{"compound": "Ag2Pt7Ba3", "space_group": "R-3m, No. 166", "method": "r²SCAN", "ε′(633 nm)": -0.55, "imaginary relative permittivity (2nk) at 633 nm": 26}
{"compound": "AuV3N", "space_group": "Pm-3m, No. 221", "method": "r²SCAN", "ε′(633 nm)": 6.3, "imaginary relative permittivity (2nk) at 633 nm": 26}
{"compound": "HfFeCo", "space_group": "Imma", "method": "r²SCAN", "ε′(633 nm)": -0.42, "imaginary relative permittivity (2nk) at 633 nm": 30}
{"compound": "ZnCu4Rh", "space_group": "C2/m, No. 12", "method": "r²SCAN", "ε′(633 nm)": -7.7, "imaginary relative permittivity (2nk) at 633 nm": 29}
{"compound": "Cu3Pt2Ba", "space_group": "P6/mmm, No. 191", "method": "r²SCAN", "ε′(633 nm)": -1.1, "imaginary relative permittivity (2nk) at 633 nm": 16}
{"compound": "Ag3SiS4", "space_group": "Pmn21, No. 31", "method": "r²SCAN", "ε′(633 nm)": 3.5, "imaginary relative permittivity (2nk) at 633 nm": 1.0}
{"compound": "Ga3Cu5Y2", "space_group": "Ibam, No. 72", "method": "r²SCAN", "ε′(633 nm)": -12, "imaginary relative permittivity (2nk) at 633 nm": 7.4}
{"compound": "In3Cu8Zr", "space_group": "P3m1, No. 156", "method": "r²SCAN", "ε′(633 nm)": -16, "imaginary relative permittivity (2nk) at 633 nm": 23}
{"compound": "Nb3B2S", "space_group": "P63/mmc, No. 194", "method": "r²SCAN", "ε′(633 nm)": 2.2, "imaginary relative permittivity (2nk) at 633 nm": 20}
{"compound": "RhZrSi", "space_group": "P21/m, No. 11", "method": "r²SCAN", "ε′(633 nm)": 8.2, "imaginary relative permittivity (2nk) at 633 nm": 24}
{"compound": "SnY4Te2S", "space_group": "Imma, No. 74", "method": "r²SCAN+rVV10", "ε′(633 nm)": 3.9, "imaginary relative permittivity (2nk) at 633 nm": 8.5}
{"compound": "Cu2MgLaGe2", "space_group": "P-3m1, No. 164", "method": "r²SCAN", "ε′(633 nm)": 3.8, "imaginary relative permittivity (2nk) at 633 nm": 15}